{"formula": "ScInN2", "sg": "C2/m", "xc": "MACE-MPA-0 (machine-learned potential)", "volume [Å^3/atom]": 12.2}
{"formula": "NiAl3", "sg": "C2/m", "xc": "EAM (force field)", "volume [Å^3/atom]": 13.9}
{"formula": "Mg2ZnS3", "sg": "I-4m2", "xc": "PET-OMAD-S (machine-learned potential)", "volume [Å^3/atom]": 21.4}
{"formula": "Co2NiCu", "sg": "C2/m", "xc": "PBEsol", "volume [Å^3/atom]": 10.6}